Calculated properties

Pt(CH2CHCH2)2* on Si-terminated PtSi(011) (b < a < c) at a preadsorbed I coverage of 5.7 nm⁻² (surface cell area 1.58 nm²) was studied in rev-vdW-DF2 (remark: the surface itself rearranges; the layer rearranges into a higher form than its reference, and a lower one may exist; an adsorbed state may be short-lived), where its shortest interfacial Pt–Si bond, adsorbate Pt to surface Si equals 2.35 angstrom, its shortest bond between an Pt atom of the adsorbate and an Pt atom of the surface equals 2.85 angstrom, its shortest interfacial C–Si bond, adsorbate C to surface Si equals 1.90 angstrom, its r_max(Pt–C), adsorbate-internal bonds equals 2.37 angstrom and its d_max(C-C) within the adsorbate equals 1.50 angstrom.